reaction of the H2PO4⁻ anion with Si(OH)3–OSiH3 (model compound for SiO2) that cleaves the Si–O linkage in water, extra explicit waters: 3, etchant: 1 M, mechanism: associative by PBE0-D3(BJ)/SMD//B3LYP-D4 (remark: this method missed its lab check) → overall free-energy barrier ΔG‡ (25 °C, largest climb from the reactants or any earlier minimum) 65.4 kJ/mol, log10 k (Eyring, per bond, k in s⁻¹, 25 °C, 1 M etchant) 1.3
hydrolytic Si–N scission mediated by aqueous H3PO4 in a Si(NH2)3-N(SiH3)2 cluster representing silicon nitride, 3 extra explicit H2O, [etchant] = 1 M, associative alternative to the lowest pathway found by r2SCAN-D4/SMD//B3LYP-D4 (remark: this method missed its lab check; ωB97M-V's Si-N barriers are far below those from measured etch rates) → overall free-energy barrier ΔG‡ (25 °C, largest climb from the reactants or any earlier minimum) 89.7 kJ/mol
aqueous cleavage of the Ge-S bond of Ge(OH)3-SGeH3 (a cluster model of sulfur-passivated germanium) by HF with H3O⁺, associative reaction path, 1 M etchant as a preformed complex, 3 added explicit waters by ωB97M-V/C-PCM//B3LYP-D4 (remark: this method missed its lab check) → overall free-energy barrier ΔG‡ (25 °C, largest climb from the reactants or any earlier minimum) 72.0 kJ/mol, log10(k_Eyring/s⁻¹) per bond at 25 °C with 1 mol/L pre-associated etchant 0.2
aqueous cleavage of the Si-O bond of Si(OH)2-O in the ring Si(OH)2O(Si(OH)2O) (a cluster model of strained SiO2) by water (helped by H3PO4), extra explicit waters: 3, etchant: 1 M, mechanism: associative by r2SCAN-D4/SMD//B3LYP-D4 (remark: this method missed its lab check) → overall free-energy barrier ΔG‡ (25 °C, largest climb from the reactants or any earlier minimum) 20.6 kJ/mol, log10 k (Eyring, per bond, k in s⁻¹, 25 °C, 1 M etchant) 9.2
Si-O bond breaking by aqueous N(CH3)4⁺ OH⁻ etchant in the Si(CH3)3-OSiH3 cluster model of low-k carbon-doped oxide, associative reaction path, 1 M etchant as a preformed complex, 3 added explicit waters by PBE0-D3(BJ)/SMD//B3LYP-D4 (remark: this method missed its lab check) → overall free-energy barrier ΔG‡ (25 °C, largest climb from the reactants or any earlier minimum) 74.0 kJ/mol, log10(k_Eyring/s⁻¹) per bond at 25 °C with 1 mol/L pre-associated etchant -0.2
reaction of the silicon oxynitride model cluster Si(NH2)2(OH)-OSiH3 with aqueous F⁻ to break the Si–O bond, extra explicit waters: 3, etchant: 1 M, mechanism: associative by DLPNO-CCSD(T)/CBS//B3LYP-D4 plus ωB97M-V/SMD solvation (remark: this method missed its lab check) → overall free-energy barrier ΔG‡ (25 °C, largest climb from the reactants or any earlier minimum) 70.9 kJ/mol, log10 k (Eyring, per bond, k in s⁻¹, 25 °C, 1 M etchant) 0.4
reaction of the H2F3⁻ anion with Si(OSiH3)2F–OSiH3 (model compound for SiO2) that cleaves the Si–O linkage in water, 3 extra explicit H2O, [etchant] = 1 M, associative alternative to the lowest pathway found by PBE0-D3(BJ)/SMD//B3LYP-D4 (remark: this method missed its lab check) → overall free-energy barrier ΔG‡ (25 °C, largest climb from the reactants or any earlier minimum) 61.4 kJ/mol
hydrolytic cleavage of the gallium–antimony bond of the GaSb model compound GaCl2(H2O)-SbH2 by H3O⁺ in aqueous acid, with 3 extra water molecules treated explicitly, 1 mol L⁻¹ etchant, via hydrolysis by ωB97M-V/SMD//B3LYP-D4 (remark: this method missed its lab check; the metal has fewer neighbors than in many solids, so may react far more easily than its film; the metal may hold too few waters; ωB97M-V's barriers on metals are below measured ones) → overall free-energy barrier ΔG‡ (25 °C, largest climb from the reactants or any earlier minimum) 90.8 kJ/mol, log10 k (Eyring, per bond, k in s⁻¹, 25 °C, 1 M etchant) -3.1
reaction of the HF2⁻ anion with GeF3–SnH3 (model compound for GeSn) that cleaves the Ge–Sn linkage in water, extra explicit waters: 3, etchant: 1 M, mechanism: associative by PBE0-D3(BJ)/SMD//B3LYP-D4 (remark: this method missed its lab check; B3LYP-D4 and ωB97M-V disagree, so the saddle may be misplaced) → overall free-energy barrier ΔG‡ (25 °C, largest climb from the reactants or any earlier minimum) 113.7 kJ/mol, log10 k (Eyring, per bond, k in s⁻¹, 25 °C, 1 M etchant) -7.1
aqueous Ti–O cleavage reaction between NH2OH (reacting at its O site) and Ti(OH)3-OTi(OH)3 (a molecular model of TiO2), 1 M etchant, 3 extra explicit solvent waters, competing path to the lowest found, bond from metal to incoming group forms first by LC-ωPBE-D3(BJ)/SMD//B3LYP-D4 (remark: this method missed its lab check; the metal has fewer neighbors than in many solids, so may react far more easily than its film; the metal may hold too few waters; ωB97M-V's barriers on metals are below measured ones; forms with a further bridge, which can be much lower, were left out) → overall free-energy barrier ΔG‡ (25 °C, largest climb from the reactants or any earlier minimum) 38.2 kJ/mol
Si–O hydrolysis (cluster: Si(OSiH3)F2-OSiH3, model for: SiO2, reagent and solvent: water), associative reaction in pure water with 3 more waters included explicitly by ωB97M-V/SMD//B3LYP-D4 (remark: this method missed its lab check) → overall free-energy barrier ΔG‡ (25 °C, largest climb from the reactants or any earlier minimum) 43.2 kJ/mol, base-10 logarithm of the per-bond Eyring rate (s⁻¹) in neat water at 25 °C 5.2
Ge-Ge bond-breaking step in germanium etching by aqueous F⁻ (cluster model GeF3-GeH3), 3 extra explicit H2O, [etchant] = 1 M, associative alternative to the lowest pathway found by r2SCAN-D4/SMD//B3LYP-D4 (remark: this method missed its lab check; rough, as a constrained structure stands in for a saddle; ωB97M-V's barriers for Ge and SiGe are far above those from measured etch rates) → overall free-energy barrier ΔG‡ (25 °C, largest climb from the reactants or any earlier minimum) 127.4 kJ/mol
H3PO4-assisted hydrolysis of the Si–N bond of Si(NH2)2-NH in the Si(NH2)2NH(SiH2NH)2 ring (a silicon nitride cluster model) in aqueous solution, extra explicit waters: 3, etchant: 1 M, mechanism: associative by r2SCAN-D4/SMD//B3LYP-D4 (remark: this method missed its lab check; another path, with a much lower barrier, may be taken instead; ωB97M-V's Si-N barriers are far below those from measured etch rates) → overall free-energy barrier ΔG‡ (25 °C, largest climb from the reactants or any earlier minimum) 44.6 kJ/mol, log10 k (Eyring, per bond, k in s⁻¹, 25 °C, 1 M etchant) 5.0
H3PO4-assisted aqueous reaction Si(NHSiH3)(OSiH3)(OH)-OSiH3 + H2O (Si–O cleavage, Si oxynitride cluster model), 3 extra explicit H2O, [etchant] = 1 M, associative alternative to the lowest pathway found by PBE0-D3(BJ)/SMD//B3LYP-D4 (remark: this method missed its lab check) → overall free-energy barrier ΔG‡ (25 °C, largest climb from the reactants or any earlier minimum) 84.2 kJ/mol
aqueous cleavage of the Si-O bond of Si(OH)2-O in the ring Si(OH)2O(SiH2O)3 (a cluster model of SiO2) by HF, extra explicit waters: 3, etchant: 1 M, mechanism: associative by PBE0-D3(BJ)/SMD//B3LYP-D4 (remark: this method missed its lab check) → overall free-energy barrier ΔG‡ (25 °C, largest climb from the reactants or any earlier minimum) 58.0 kJ/mol, log10 k (Eyring, per bond, k in s⁻¹, 25 °C, 1 M etchant) 2.6
silicon oxidation by aqueous H2O2 in the cluster approximation (Si-Si bond of Si(OH)3-SiH3), 6 additional explicit water molecules, 1 M etchant, stepwise oxidation by LC-ωPBE-D3(BJ)/SMD//B3LYP-D4 (remark: this method missed its lab check) → overall free-energy barrier ΔG‡ (25 °C, largest climb from the reactants or any earlier minimum) 115.2 kJ/mol, log10 k (Eyring, per bond, k in s⁻¹, 25 °C, 1 M etchant) -7.4